Computed values

crystal; case; theory; remark; result
ZrI₄* + AlH₂* → AlH₂I* + ZrI₃* on the Al-terminated (110) surface of D0₂₃ ZrAl₃; -; r²SCAN+rVV10//rev-vdW-DF2; this method puts whole depositions too far uphill; ΔE of reaction with adsorbates at infinite separation 0.01 eV
Si; oxygen–fluorine complex (Oᵢ–Fᵢ), net spin 1 μB at charge 0 and 0 μB at charge -1, in a metastable form at charge -1; DD-r²SCAN; "one charge is never the lowest (negative U); one charge would lose its carrier to a band"; "E(0/-) - E_VBM 1.20 eV; E_CBM - E(0/-) -0.05 eV"
hydroxyl-covered monoclinic HfO₂(-111) with OH densities of 2.3 nm⁻² (terminal) and 2.3 nm⁻² (bridging); "surface Hf atom (bonded to 6 O, and to Cl of the adsorbate; 1.5 Å below the adsorbate-free surface's top heavy atom) beside intact adsorbed SiCl2, coverage 0.76 per nm²"; r²SCAN+rVV10; at best metastable, as a reacted form is lower; "smallest bonded Hf–O distance 2.05 angstrom; maximum bond distance r_max(Hf–O) 2.24 angstrom; length of the Hf-Cl bond to the adsorbed species 2.68 angstrom"
beta-Ga₂O₃; lithium–nitrogen complex (Liᵢ–N_O), charge 0, on the O site with 4 Ga at 1.87 to 2.07 Å, atom: Li with 4 O at 1.77 to 2.13 Å and 2 Ga at 2.30 to 2.34 Å, part of the defect; r2SCAN; -; Li Bader charge q (ground state) 0.82 e
In-Ga-Zn oxide (amorphous, 5:1:6 metal atomic ratio); "Ga atom (bonded to 4 O; 3.52 Å from the defect) at an O vacancy holding one H (charge +1; as H on metal; the missing O was bonded to 3 In; nearest metals In at 2.1 Å, In at 2.3 Å, In at 2.5 Å, Zn at 3.4 Å and In at 3.5 Å)"; LAK on r²SCAN geometries; "such values missed their lab check; a learned potential made the glass"; ⁷¹Ga NMR quadrupolar coupling parameter C_Q 27.4 MHz
amorphous In-Zn mixed oxide with a molar In-to-Zn ratio of 5:1; "In atom (bonded to 5 O; 3.22 Å from the defect) at interstitial H (charge +1; as a hydroxyl; nearest metals In at 2.7 Å, Zn at 2.7 Å, In at 2.8 Å, In at 2.9 Å and In at 3.2 Å)"; r2SCAN; "such values missed their lab check, which had only other elements; a learned potential made the glass; includes a lasting rearrangement of the glass"; "¹¹⁵In NQCC (C_Q) 136 MHz; asymmetry parameter of the nuclear quadrupole interaction 0.58"
a-SiO₂ surface, OH coverage 4.1 nm⁻²; etch step (*O)2SiF2 + HF(g) → (*O)SiF3 + *OH (HF breaking the Si-O back bond, with a neighbouring group of the surface as the proton's relay), at a site where one Si atom starts bonded to F at 1.58, F at 1.58, O at 1.59, O at 1.61 Å, 1.45 nm² cell; RPBE//r²SCAN+rVV10; "not checked against measurements; one patch of a glass that a learned potential made; one site of one small amorphous model; the surface is metastable, as it has a lower form"; "reaction energy from the separated reactants to the product -0.10 eV; ΔE (separated reactants → product, best site) -0.58 eV"
OZn; vacancy–silver complex (V_O–Ag_Zn), charge +2, spin 1/2, about Cs symmetry, nucleus: Zn with 4 O at 1.96 to 1.98 Å, 3.52 Å from the atom with the most spin; HSE06; the isotropic part lacks core polarization; "principal component of A(⁶⁷Zn) with the smallest absolute value -3.85 MHz; intermediate-magnitude principal value of the ⁶⁷Zn hyperfine tensor -5.98 MHz; largest-magnitude principal value of the ⁶⁷Zn hyperfine tensor -7.61 MHz"
rutile O₂Sn; indium–aluminum complex (In_Sn–Al_Sn), charge -1, spin 1/2, about Cs symmetry, nucleus: Sn with 6 O at 2.01 to 2.18 Å, 2.18 Å from the atom with the most spin; PBEsol on HSE06 geometries; -; net unpaired spin inside the atomic Voronoi polyhedron -0.006 electrons
gaseous IrCp(CO)(py); name: carbonyl(cyclopentadienyl)(pyridine)iridium; G0W0@ωB97X-D3(BJ)//ωB97X-D3(BJ); not checked against measurements; "binding energy of occupied level 13 counted down from the HOMO, degenerate levels counted once 14.6 eV; binding energy of occupied level 14 counted down from the HOMO, degenerate levels counted once 14.7 eV; binding energy of occupied level 15 counted down from the HOMO, degenerate levels counted once 15.2 eV; binding energy of occupied level 16 counted down from the HOMO, degenerate levels counted once 15.4 eV; binding energy of occupied level 17 counted down from the HOMO, degenerate levels counted once 16.7 eV; binding energy of occupied level 18 counted down from the HOMO, degenerate levels counted once 16.8 eV"
H abstraction from CH₃OH* to give CH₃O* and H* on Ru(10-15) bearing 1.8 PhEt per nm²; 1.69 nm² cell, PhEt: ethylbenzene; optB88-vdW//rev-vdW-DF2; "the same calculation in rev-vdW-DF2 missed its lab check on clean surfaces' barriers; any barrier to entering the layer is left out"; apparent activation energy relative to the gas-phase reactant -0.32 eV
interstitial O near the Si(111)/SiO₂ interface; 0.5 Å into the Si from interface 2, bonded to 2 Si at charge 0; HSE06; "one site in one model; shallow levels aren't counted"; stable charge state throughout the Si band gap 0.00 e